amorphous InGaZnO4, O atom (bonded to 2 In and 1 Ga; 3.98 Å from the defect) at an O vacancy (charge 0; the missing O was bonded to 1 In, 1 Ga and 2 Zn; nearest metals In at 1.7 Å, Ga at 1.7 Å, Zn at 2.4 Å, Zn at 2.8 Å and In at 3.6 Å); DFT-r2SCAN (remark: such values missed their lab check; a learned potential made the glass); ¹⁷O quadrupole coupling C_Q (eQV_zz/h) 4.60 MHz; asymmetry η_Q of the quadrupole coupling tensor 0.50